Compound	Symmetry	System	expt.	Theory	Remark	Result
tetragonal GaBP₂	No. 115	-	-	DFT (PBEsol)	-	calculated band-gap energy 0.23 eV
double perovskite cesium sodium bismuth chloride	-	-	-	DFT (PBEsol)	-	compression modulus 20 GPa
cubic antiperovskite Sr₃NBi	-	-	-	DFT (PBEsol)	-	Voigt–Reuss–Hill shear modulus 39.62 GPa; Young's modulus (Voigt–Reuss–Hill average) 93.03 GPa; single-crystal elastic constant C11 103.3 GPa; single-crystal elastic constant C12 19.67 GPa; single-crystal elastic constant C44 38.23 GPa
cubic AlWMoNi intermetallic	No. 216	-	-	EAM (force field)	-	compression modulus 144 GPa
graphite (carbon)	No. 194	at 8 gigapascals	C (graphite, P63/mmc) at ambient pressure: band gap = 0.0 eV (0 K)	LAK	-	calculated band-gap energy 0.00 eV
rhombohedral In₄P₃As	No. 160	-	-	DFT (PBEsol)	-	compression modulus 64 GPa
hcp Cd	P63/mmc	-	-	PBE+D4	without LO-TO splitting	highest-frequency Γ mode without LO–TO splitting 120 1/cm
cubic Sc₄CuAu₃ intermetallic	No. 229	-	-	rSCAN	doubtful: it includes the strain energy of another functional's geometry	heat of formation -0.73 eV atom⁻¹